Simulation summary

DFT-LDA predicts that In₂RhMg(001) in Cmcm, orthorhombic (slab thickness = 12.6 Å) (remark: doubtful: it includes the strain energy of another functional's geometry) has a surface energy of 1.3 J/m2. HSE06 hybrid DFT gives neutral Au_Al in AlAu₂Hf₃ in Fd-3m, cubic (pure-element reservoirs, 24-atom supercell) (remark: doubtful: it includes the strain energy of another functional's geometry) a defect formation energy of 1.0 eV. r2SCAN meta-GGA predicts that tau-manganese aluminum has a density of states within about 0.4 eV of the Fermi level of 0.523 states/eV per atom, a spin polarisation near the Fermi level of -40.03 % and a largest spin moment on one atom of 2.789 μB. Experiment gives MnAl (τ, P4/mmm) an ordered moment of 1.94 μB (for Mn). HISS gives the (010) surface of TiVO4 in P21/m (5.5 Å film) a net moment of 0.2 μB/atom.